Computed values

## low-density a-InGaZnO$_4$ (ρ = 5.53 g/cm³), In atom (bonded to 6 O; 2.81 Å from the defect) at an O vacancy holding two H (charge +2; as one H on metal and a hydroxyl; the missing O was bonded to 2 In and 2 Zn; nearest metals In at 1.9 Å, In at 2.1 Å, Zn at 2.4 Å, Zn at 3.1 Å and Ga at 3.6 Å)
r²SCAN results
remark: not checked against measurements; a learned potential made the glass; without the cell's charged background, about 0.2 eV higher per unit of positive charge; with the core hole its sign may differ
initial-state chemical shift of the In 1s binding energy from its mean in the defect-free film: 0.27 eV
initial-state In 1s core-level binding energy shift relative to the same atom in the defect-free structure: 0.66 eV